SevenNet-0 (machine-learned potential) predicts that Ge4 N4 O1 S1 (space group Cm) (-2% axial strain in the [010] direction) has a strain-induced change in total energy of 2.354 meV per atom and a uniaxial tensile stress (negative in compression) of -2.486 GPa.
GGA-PBEsol predicts that GeSiC2 (space group R3m) (+1% biaxial strain in the (11-20) plane, other dimensions held) has a strain-induced change in total energy of 3.532 meV per atom and an average in-plane stress (tensile positive) of 5.120 GPa.
PET-OMat-S (machine-learned potential) predicts that TaNb2TiCo8 (space group P3m1) (+0.5% uniaxial strain along [0001]) has a strain-induced change in total energy of 0.287 meV per atom and a uniaxial tensile stress (negative in compression) of 1.413 GPa.
GGA-PBE gives ordered GaP0.4As0.4Sb0.2 (space group R3m) (-2.4% equibiaxial strain in (10-10)) a strain-induced change in total energy of 11.57 meV per atom and an average in-plane stress (tensile positive) of -3.337 GPa.
GGA-PBE predicts that Co3 Cu2 (space group P3m1) (-2% equibiaxial strain in (0001)) (remark: doubtful) has a strain-induced change in total energy of 12.21 meV per atom.
GGA-PBE gives Rh2O3(II)-type indium(III) oxide (+0.5% equibiaxial strain in (001)) a strain-induced change in total energy of 0.427 meV per atom and an average in-plane stress (tensile positive) of 1.312 GPa.
PET-OMat-S (machine-learned potential) gives hcp silver (-1.5% equibiaxial strain in (0001)) a strain-induced change in total energy of 3.425 meV per atom and an average in-plane stress (tensile positive) of -2.303 GPa.
PET-MAD-S 1.6 (machine-learned potential) gives a free-standing 2D crystal of S8 Sn3 Zr1 (ε_biax = +2.4% in plane) a strain-induced change in total energy of 12.51 meV per atom and a mean in-plane stress (σxx + σyy)/2 (negative in compression) of 2.040 N/m.
PET-OMAD-S (machine-learned potential) gives Hf1 N3 Ti1 Zr1 (space group Imm2) (-1.6% axial strain in the [100] direction) a strain-induced change in total energy of 2.861 meV per atom and a uniaxial tensile stress (negative in compression) of -5.386 GPa.
CHGNet 0.3.0 (machine-learned potential) predicts that K2NiF4-type Sr2MnO4 (+0.8% equibiaxial strain in (001)) has a strain-induced change in total energy of 0.629 meV per atom and an average in-plane stress (tensile positive) of 0.917 GPa.
Vashishta (force field) predicts that wurtzite InP (space group P63mc) (-1.6% uniaxial strain along [1-100]) has a strain-induced change in total energy of 1.673 meV per atom and a uniaxial tensile stress (negative in compression) of -1.282 GPa.
PET-OMat-S (machine-learned potential) predicts that ordered Ba0.8Ca0.2ZrO3 (space group Cmmm) (-2% axial strain in the [001] direction) has a strain-induced change in total energy of 5.160 meV per atom and a uniaxial tensile stress (negative in compression) of -5.655 GPa.
r²SCAN gives Ru2PtAg (space group P3m1) (-3% biaxial strain in the (0001) plane) (remark: doubtful) a strain-induced change in total energy of 47.94 meV per atom.
PET-MAD-S 1.6+D3(BJ) (machine-learned potential) predicts that aluminium chloride (space group C2/m) (-1.2% equibiaxial strain in (001)) has a strain-induced change in total energy of 2.185 meV per atom and an average in-plane stress (tensile positive) of -1.356 GPa.
GFN1-xTB (tight binding) predicts that Bi3 Sb1 Te6 (space group Cm) (+2% biaxial strain parallel to (100), zero out-of-plane strain) has a strain-induced change in total energy of 7.152 meV per atom and an average in-plane stress (tensile positive) of 1.758 GPa.
DFT-LDA gives CdZnTe2 (space group P3m1) (+3% biaxial strain in the (0001) plane, other dimensions held) a strain-induced change in total energy of 17.62 meV per atom and an average in-plane stress (tensile positive) of 2.893 GPa.